DFT results

r2SCAN+rVV10 run on stibnite (Sb2S3), Bi replacing Sb (Bi_{Sb}), 4c Wyckoff site, 6 S neighbors, mean distance 2.84 Å finished: closest bismuth–sulfur distance, charge state +2 = 2.66 Å, displacement of Bi from the lattice site in charge state +2 = 0.51 Å, closest bismuth–sulfur distance, charge state -2 = 2.66 Å, displacement of Bi from the lattice site in charge state -2 = 0.24 Å
r2SCAN + one-dimensional multiphonon theory with HSE06 coupling run on HfZrO4 (Pc, No. 7), Hf vacancy defect (Vac_{Hf}), μ_tot(q = -1) = 1 μB, μ_tot(q = -2) = 0 μB (remark: such values missed their lab check badly, and real capture can be far faster) finished: direct multiphonon electron capture cross-section at 300 K, charge state -1 = 1.4e-23 cm²
HSE06 run on zinc-blende ZnS (F-43m), interstitial Co, in the lowest form on its migration path (remark: not checked against measurements) finished: defect relaxation volume in charge state +1 at E_F = E_VBM = 8.4 Å³, relaxation volume ΔV_rel of the +1 charge state, Fermi energy at the conduction band edge = 18.5 Å³
rev-vdW-DF2 run on solid Co2(C11H28Si4)(CO)6 (C11H28Si4 has SMILES C#C[Si]([Si](C)(C)C)([Si](C)(C)C)[Si](C)(C)C), orthorhombic molecular crystal in Pbca with 8 formula units in the unit cell (remark: this method missed its lab check on differences between like compounds; this functional's sublimation energies depend on the pseudopotentials) finished: electronic sublimation energy (no vibrational corrections) = 124.2 kJ/mol, subl. enthalpy (298 K, ΔE_static − 2RT approximation) = 119.2 kJ/mol, negative of the intermolecular lattice energy = 129.9 kJ/mol, ΔE_relax (isolated molecule, crystal geometry → optimized geometry) = -5.7 kJ/mol